Calculated properties

Crystal  Symmetry  Case  Method  Calculated VBM–CBM gap [eV]
PtCu5Sn6  C2/m, no. 12  (001) biaxial strain, ε = +3%  DFT (PBE)  0.00